Simulation summary

| Compound | Space group | Functional | Energy of formation [eV/atom] |
|---|---|---|---|
| BC2N | R3m, #160 | r2SCANh | -0.52 |